First-principles data

compound & case & theory & remark & calculated largest energy gap near the Fermi level [eV] & M$_{tot}$ per cell [μB] \\
\hline
In$_2$PbF$_4$ & neutral Pb antisite on the In site in a sheet, 28-site supercell & HSE06 & doubtful & 2.123 & 1 \\